DFT results

| Crystal | Case | Method | Result |
|---|---|---|---|
| second intermediate in the aqueous cleavage of the Si-O bond of SiH(OSiH3)2-OSiH3 (a cluster model of hydrogen silsesquioxane) by acid hydrolysis with H3O⁺ | 3 further explicit waters, etchant at 1 mol/L, associative path; at this point: adduct | B3LYP-D4/C-PCM | Si–O(leaving group) distance 1.970 angstrom |
| fourth transition state in the aqueous cleavage of the Si-O bond of Si(OH)F2-OSi(OH)3 (a cluster model of SiO2) by acid hydrolysis with H3O⁺ | 3 further explicit waters, etchant at 1 mol/L, associative path; at this point: Si-O breaks | B3LYP-D4/C-PCM | Si–O(leaving group) distance 2.212 angstrom; magnitude of the imaginary frequency ν‡ 133 cm-1 |
| second transition state for cleavage of the Si–O bond in the SiO$_{2}$ cluster model Si(OH)F$_{2}$-OSiH$_{3}$ by HF$_{2}$⁻ in water | 6 further explicit waters, etchant at 1 mol/L, associative path; at this point: Si-F forms and H transfer | B3LYP-D4/C-PCM | Si–O(leaving group) distance 1.673 angstrom; magnitude of the imaginary frequency ν‡ 84 cm-1; length of the forming Si–F bond 2.544 angstrom; angle between the incoming and leaving groups at the reaction center 175 deg |
| the second intermediate in the aqueous cleavage of the Si-O bond of Si(OH)3-OGa(OH)2(H2O) (a cluster model of a silicate of Ga) by HF | 3 further explicit waters, etchant at 1 mol/L, associative path; at this point: adduct | B3LYP-D4/C-PCM | Si–O(leaving group) distance 1.807 angstrom; length of the new Si-F bond 1.720 angstrom; bond angle between the newly attached and departing groups 177 deg |
| precursor complex for gas-phase conversion of CH$_{3}$CH$_{2}$OH and SiH(NH$_{2}$)$_{3}$ into H$_{2}$ and Si(NH$_{2}$)$_{3}$(OCH$_{2}$CH$_{3}$) | singlet; second reactant: a molecular model of a hydride on nitride; surface modeled: silicon nitride | ωB97X-D3(BJ) | Si–O distance (bond formed in the reaction) 3.60 angstrom; MBO of the Si–O bond that forms in the reaction 0.00 |
| aqueous species SiF$_{3}$–OSi(CH$_{3}$)$_{3}$ | before any attack on the bond shown by the dash | B3LYP-D4/C-PCM | Si–O(leaving group) distance 1.567 angstrom |
| third intermediate in the aqueous cleavage of the Si-O bond of Si(OPO(OH)2)(OSiH3)2-OSiH3 (a cluster model of SiO2) by water (helped by H3PO4) | 3 further explicit waters, etchant at 1 mol/L, associative path; at this point: adduct | B3LYP-D4/C-PCM | Si–O(leaving group) distance 1.912 angstrom |
| second intermediate in the aqueous cleavage of the Si-O bond of Si(OH)3-OZr(OH)3 (a cluster model of a silicate of Zr) by HF with H3O⁺ | 3 further explicit waters, etchant at 1 mol/L, its parts already together, associative path; at this point: adduct | B3LYP-D4/C-PCM | Si–O(leaving group) distance 1.805 angstrom; length of the new Si-F bond 1.712 angstrom; bond angle between the newly attached and departing groups 179 deg |
| gas-phase reaction Si(OCH3)3(CH2CH2CH3) + Si(NH2)4 → Si(NH2)(OCH3)2(CH2CH2CH3) + Si(NH2)3(OCH3) | second reactant: a molecular model of an amino group; surface modeled: silicon nitride | ωB97X-D3(BJ) | Si–O bond distance (reacting bond, first reactant) 1.64 angstrom; first-reactant Mayer bond order for the Si–O bond that undergoes reaction 1.21; Hirshfeld atomic charge on silicon in reactant 1 0.51 e; d(Si–N) of the reacting bond in the second reactant 1.72 angstrom; Mayer bond order of the second reactant's reacting silicon–nitrogen bond 1.18; silicon partial charge in reactant 2 (Hirshfeld scheme) 0.46 e |
| the intermediate in the aqueous cleavage of the Si-O bond of Si(OH)2F-OSiH3 (a cluster model of SiO2) by H2F3⁻ | 3 further explicit waters, etchant at 1 mol/L, associative path; at this point: adduct | B3LYP-D4/C-PCM | Si–O(leaving group) distance 1.664 angstrom |
| first intermediate in the aqueous cleavage of the Si-O bond of Si(OH)2F-OSi(OH)3 (a cluster model of SiO2) by water (helped by NH3) | 3 further explicit waters, etchant at 1 mol/L, associative path; at this point: adduct | B3LYP-D4/C-PCM | Si–O(leaving group) distance 1.640 angstrom |
| first transition state in the aqueous cleavage of the Si-O bond of Si(OH)2-O in the ring Si(OH)2O(SiH2O)2 (a cluster model of strained SiO2) by HF with H3O⁺ | 3 further explicit waters, etchant at 1 mol/L, its parts already together, associative path; at this point: Si-F forms and H transfer | B3LYP-D4/C-PCM | Si–O(leaving group) distance 1.653 angstrom; magnitude of the imaginary frequency ν‡ 176 cm-1; length of the forming Si–F bond 2.099 angstrom; angle between the incoming and leaving groups at the reaction center 83 deg |
| second transition state in the aqueous cleavage of the Si-O bond of Si(CH3)2(OH)-OSi(OH)3 (a cluster model of a low-k organosilicate) by water (helped by H3PO4) | 3 further explicit waters, etchant at 1 mol/L, associative path; at this point: Si-O breaks and H transfer | B3LYP-D4/C-PCM | Si–O(leaving group) distance 2.366 angstrom; magnitude of the imaginary frequency ν‡ 81 cm-1 |
| second transition state in the aqueous cleavage of the Si-O bond of SiF3-OPO(OH)2 (a cluster model of phosphosilicate glass) by F⁻ | 3 further explicit waters, etchant at 1 mol/L, associative path; at this point: H transfer | B3LYP-D4/C-PCM | Si–O(leaving group) distance 1.690 angstrom; magnitude of the imaginary frequency ν‡ 563 cm-1 |
| third transition state in the aqueous cleavage of the Si-O bond of Si(OH)3-OH by HF with HCl | 3 further explicit waters, etchant at 1 mol/L, its parts already together, associative path; at this point: Si-O breaks | B3LYP-D4/C-PCM | Si–O(leaving group) distance 2.220 angstrom; magnitude of the imaginary frequency ν‡ 133 cm-1 |
| third transition state (TS3) on the pathway in which OH⁻ attacks SiF$_{3}$-OSi(OH)$_{2}$F (a cluster representing SiO$_{2}$) in water and cleaves its Si–O bond | 3 further explicit waters, etchant at 1 mol/L, associative path; at this point: Si-O forms | B3LYP-D4/C-PCM | Si–O(leaving group) distance 1.707 angstrom; magnitude of the imaginary frequency ν‡ 42 cm-1; length of the forming Si–O bond 2.521 angstrom; angle between the incoming and leaving groups at the reaction center 85 deg |
| third intermediate in the aqueous cleavage of the Si-O bond of Si(OH)2-O in the ring Si(OH)2O(SiH2O) (a cluster model of strained SiO2) by OH⁻ | 3 further explicit waters, etchant at 1 mol/L, associative path; at this point: adduct | B3LYP-D4/C-PCM | Si–O(leaving group) distance 1.921 angstrom |
| first transition state in the aqueous cleavage of the Si-O bond of Si(OH)3-OSi(OH)3 (a cluster model of SiO2) by HF with H3PO4 | 3 further explicit waters, etchant at 1 mol/L, its parts already together, associative path; at this point: Si-F forms and H transfer | B3LYP-D4/C-PCM | Si–O(leaving group) distance 1.641 angstrom; magnitude of the imaginary frequency ν‡ 211 cm-1; length of the forming Si–F bond 2.208 angstrom; angle between the incoming and leaving groups at the reaction center 83 deg |
| TS2 for cleavage of the Si–O bond of the SiO$_{2}$ model cluster Si(OH)$_{3}$-OSiH$_{3}$ by HF in water | 6 further explicit waters, etchant at 1 mol/L, associative path; at this point: H transfer | B3LYP-D4/C-PCM | Si–O(leaving group) distance 1.867 angstrom; magnitude of the imaginary frequency ν‡ 450 cm-1 |
| the first intermediate in the aqueous cleavage of the Si-O bond of Si(OSiH3)F2-OSiH3 (a cluster model of SiO2) by H2F3⁻ | 3 further explicit waters, etchant at 1 mol/L, associative path; at this point: adduct | B3LYP-D4/C-PCM | Si–O(leaving group) distance 1.671 angstrom |
| fourth transition state in the aqueous cleavage of the Si-O bond of Si(OSiH3)F2-OSiH3 (a cluster model of SiO2) by water (helped by acetic acid) | 3 further explicit waters, etchant at 1 mol/L, associative path; at this point: Si-O breaks | B3LYP-D4/C-PCM | Si–O(leaving group) distance 2.304 angstrom; magnitude of the imaginary frequency ν‡ 138 cm-1 |
| fourth transition state in the aqueous cleavage of the Si-O bond of Si(OH)3-OGa(OH)2(H2O) (a cluster model of a silicate of Ga) by HF with H3O⁺ | 3 further explicit waters, etchant at 1 mol/L, its parts already together, associative path; at this point: H transfer | B3LYP-D4/C-PCM | Si–O(leaving group) distance 1.821 angstrom; magnitude of the imaginary frequency ν‡ 546 cm-1 |
| the first intermediate in the aqueous cleavage of the Si-O bond of Si(OSiH3)F2-OSiH3 (a cluster model of SiO2) by water (helped by H2SO4) | 3 further explicit waters, etchant at 1 mol/L, its parts already together, associative path; at this point: adduct | B3LYP-D4/C-PCM | Si–O(leaving group) distance 1.662 angstrom |
| an intermediate of the gas-phase reaction Hf(CH3O)(MeCp)2(CH3) + cyclo[OSiH2OSiH2] → Hf(OSiH2OSiH2OCH3)(MeCp)2(CH3) | singlet, with both the old and the new bonds; second reactant: a molecular model of a siloxane ring of two Si; surface modeled: silica | ωB97X-D3(BJ) | Si–O distance (bond formed in the reaction) 1.82 angstrom; MBO of the Si–O bond that forms in the reaction 0.66 |